| Formula | Symmetry | Functional | Result |
|---|---|---|---|
| tetragonal AgBiF₄ | I4₁/amd, No. 141 | r²SCAN | slope of Eg versus pressure -11.1 meV/GPa; computed band-gap deformation potential dE_g/d ln V 0.92 eV; computed dE_g^dir/d ln V 0.76 eV; modulus of hydrostatic compression 82.7 GPa |
| tetragonal BaGa₂Te₄ | P4/nbm, No. 125 | r²SCAN+rVV10 shifted to the HSE06 gap | n∞ 2.78; high-frequency dielectric constant ε∞ 7.74; real part of the complex refractive index at 589 nm 3.24; long-wavelength birefringence 0.279; optical anisotropy Δn (589 nm) 0.354; direct optical absorption onset E_onset at 1 μm⁻¹ 2.32 eV |
| tetragonal RbInH₄ | I4₁/a, No. 88 | r²SCAN | electric field gradient Vzz at Rb -0.92 ×10²¹ V/m²; ηQ(Rb) 0.00; magnitude of CQ(Rb) 2.98 MHz; highest pure quadrupole resonance frequency of rubidium 1.49 MHz; electric field gradient Vzz at In 2.46 ×10²¹ V/m²; ηQ(In) 0.00 |
| monoclinic Sr₂MgSn₂ | C2/m, No. 12 | r²SCAN | total solar absorptance of an opaque surface 52 %; visible light transmission (VLT) through a 10 nm film 20 %; bandwidth of hyperbolic dispersion 0.00 eV; average interband ε₂ between 800 and 2500 nm 11 |
| monoclinic Hf₂Al₆Si | C2/m, No. 12 | r²SCAN | elastic tensor component C44 96.7 GPa; elastic tensor component C55 75.4 GPa; elastic tensor component C66 65.8 GPa; elastic tensor component C15 5.8 GPa; elastic tensor component C25 -5.2 GPa; elastic tensor component C35 9.9 GPa |
| Li4P2O7 | P-1 | r²SCAN | hole effective mass mh* at 4° from [001] 3.1 mₑ; hole effective mass at 13° from [1−10] 20 mₑ |
| tetragonal Ti₅NbBi₂ | I4/mmm, No. 139 | r²SCAN | density of states at the Fermi level with spin-orbit coupling 0.88 per eV per atom |
| monoclinic K₂WF₆ | C2/m, No. 12 | r²SCAN+U shifted to the HSE06 gap | n∞ 1.54; high-frequency dielectric constant ε∞ 2.39; real part of the complex refractive index at 589 nm 1.56; long-wavelength birefringence 0.029; optical anisotropy Δn (589 nm) 0.031; direct optical absorption onset E_onset at 1 μm⁻¹ 4.15 eV |
| hexagonal LuNiZn₄ | P-6m2, No. 187 | r²SCAN | maximum ρλ over the transport axes 14.0 ×10⁻¹⁶ Ω m² |
| monoclinic C₂₂H₁₂S | P2₁, No. 4 | r²SCAN+rVV10 | electron effective mass for density of states calculations 5.8 mₑ; conduction-band effective DOS at 300 K 3.5e+20 cm^-3; spacing of the two lowest CBs 0.00 eV; effective mass of holes 25 mₑ; DOS effective mass m*_DOS (holes) 17 mₑ; effective density of states at the valence band edge at 300 K 1.8e+21 cm^-3 |
| cubic YbNi₄Tl | F-43m, No. 216 | r²SCAN | ΔHf -0.18 eV atom⁻¹ |
| Cs4AcO4 | C2/m | r²SCAN+rVV10 shifted to the HSE06 gap | n∞ 2.88; high-frequency dielectric constant ε∞ 8.32; long-wavelength birefringence 2.213; optical anisotropy Δn (589 nm) 1.304; direct optical absorption onset E_onset at 1 μm⁻¹ 1.00 eV; computed energy difference ΔE (absorption onset minus band gap) 0.03 eV |
| rhombohedral YInTe₂ | R3m, No. 160 | r²SCAN+rVV10 shifted to the HSE06 gap | n∞ 3.17; high-frequency dielectric constant ε∞ 10.1; real part of the complex refractive index at 589 nm 4.33; long-wavelength birefringence 0.278; optical anisotropy Δn (589 nm) 1.028; direct optical absorption onset E_onset at 1 μm⁻¹ 2.08 eV |
| tetragonal Hf₃RuCu₂ | P4/mmm, No. 123 | r²SCAN | electronic density of states at the Fermi level N(EF) 0.60 per eV per atom |
| triclinic Ag₂GaTeSe₄ | P1, No. 1 | r²SCAN+rVV10 | average QTAIM charge of Ag 0.33 e; average QTAIM charge of Ga 1.05 e; average QTAIM charge of Te 0.56 e; average QTAIM charge of Se -0.57 e |
| ScBe3As3 | R-3 | r²SCAN | me* in the ab plane 0.43 mₑ; me*[001] 0.96 mₑ |